DFT results

Crystal & Space group & Case & Method & Calculated smallest direct gap [eV] & observed \\
\hline
rutile germanium dioxide & #136 & +1% (100) biaxial strain & GW (G0W0 from PBE) & 2.816 & unstrained GeO2 (rutile, P42/mnm): band gap = 4.68 eV \\